First-principles data

We ran DD-PBE0 on HSE06 geometries on substitutional W on the Hf site adjacent to substitutional Al on the Hf site (W_Hf–Al_Hf) in monoclinic HfO2 in P2_1/c (charge -2, spin 3/2, about C1 symmetry, nucleus: Hf with 7 O at 2.02 to 2.27 Å, 3.36 Å from the atom with the most spin) and found that its net spin on the atom (in its Voronoi cell) is 0.011 electrons.
When the vacancy adjacent to Bi on a lattice site (V_Si–Bi_Si) in diamond cubic Si in Fd-3m (charge -1, spin 1, about C3v symmetry, nucleus: Si with 4 Si at 2.36 to 2.37 Å, 2.36 Å from the atom with the most spin, mean of 6 alike) is calculated with hybrid DFT (HSE06), the net spin on the atom (in its Voronoi cell) is 0.037 electrons, the net s spin on the atom (in its PAW sphere) is 0.001 electrons, the net p spin on the atom (in its PAW sphere) is 0.009 electrons and the net d spin on the atom (in its PAW sphere) is 0.003 electrons.
When substitutional P on the C site adjacent to substitutional Mg on the Si site (P_C–Mg_Si) in 4H-SiC (4H polytype, charge +1, spin 1, on the quasi-cubic site of C and the quasi-cubic site of Si, about Cs symmetry, nucleus: P with 3 Si at 2.14 to 2.16 Å and 1 Mg at 2.36 Å, part of the defect, 3.19 Å from the atom with the most spin) is calculated with DD-PBE0 on HSE06 geometries, the net spin on the atom (in its Voronoi cell) is 0.134 electrons.
When a Ga vacancy adjacent to substitutional N on the P site (V_Ga–N_P) in zinc-blende GaP in F-43m (charge -2, spin 1/2, about C1 symmetry, nucleus: P with 3 Ga at 2.34 to 2.37 Å, with the most spin) is calculated with r2SCAN on HSE06 geometries, the net spin on the atom (in its Voronoi cell) is 0.373 electrons.
We ran DD-PBE0 on HSE06 geometries on substitutional Ir on the Ga site (Ir_Ga) in cubic GaAs (charge +1, spin 1/2, about C3v symmetry, nucleus: Ga with 4 As at 2.45 to 2.46 Å, 8.07 Å from the atom with the most spin, mean of 3 alike) (remark: sensitive to the k-mesh) and found that its net spin on the atom (in its Voronoi cell) is 0.005 electrons.
We ran DD-PBE0 on HSE06 geometries on substitutional Si on the Hf site adjacent to substitutional C on the O site (Si_Hf–C_O) in HfZrO4 in Pc (polar orthorhombic phase, Hf and Zr in alternate (001) planes, charge -1, spin 1/2, on the O site with 2 Hf and 2 Zr at a mean 2.19 Å, about C1 symmetry, nucleus: Si with 3 O at 1.67 to 1.74 Å and 1 C at 1.87 Å, part of the defect, 1.87 Å from the atom with the most spin) (remark: this charge is never the stable one) and found that its net spin on the atom (in its Voronoi cell) is 0.001 electrons.
When substitutional Ti on the Hf site adjacent to substitutional P on the Si site (Ti_Hf–P_Si) in zircon-type HfSiO4 (charge 0, spin 1/2, about C2v symmetry, nucleus: Si with 4 O at 1.63 Å, 3.5 Å from the atom with the most spin, mean of 2 alike) is calculated with hybrid DFT (HSE06), the net spin on the atom (in its Voronoi cell) is 0.001 electrons.
We ran r2SCAN on HSE06 geometries on B on C's site next to Ge on C's site in C in Fd-3m (charge 0, spin 1/2, about C3v symmetry, nucleus: C with 3 C at 1.51 to 1.52 Å and 1 Ge at 1.78 Å, 2.97 Å from the atom with the most spin, mean of 3 alike) and found that its net spin on the atom (in its Voronoi cell) is 0.027 electrons.